{"formula": "rhombohedral SrBi2HfO6", "sg": "R3, rhombohedral", "xc": "HSE06", "calculated band gap [eV]": 4.27}
{"formula": "Cs2CdClI3", "sg": "Immm", "xc": "r²SCAN", "heat of formation [eV atom⁻¹]": -1.58}
{"formula": "trigonal Mg2Hg2SSe3", "sg": "P3m1, trigonal", "xc": "r²SCAN", "average electron effective mass [mₑ]": 0.09}
{"formula": "YFeGa", "sg": "P4/nmm", "xc": "MACE-MPA-0 (machine-learned potential)", "lowest zone-center optical phonon frequency (negative if imaginary) [cm⁻¹]": 11.06}
{"formula": "orthorhombic W4N3", "sg": "Cmmm, orthorhombic", "xc": "HSE06", "remark": "doubtful: it includes the strain energy of another functional's geometry", "heat of formation [eV atom⁻¹]": -0.06}
{"formula": "orthorhombic C2H6Cl5TaTe", "sg": "Cmc21, orthorhombic", "case": "+1.8% shear strain between [010] and [001]", "xc": "HSE06+D3", "calculated band gap [eV]": 2.81}
{"formula": "monoclinic Rb2TiBr4I2", "sg": "C2/m, monoclinic", "xc": "PBEsol", "remark": "without LO-TO splitting", "highest Γ-point phonon frequency [cm⁻¹]": 259}
{"formula": "rhombohedral CrGaB2O6", "sg": "R-3, rhombohedral", "case": "spins parallel", "xc": "HSE06", "net spin moment [μB/atom]": 0.30}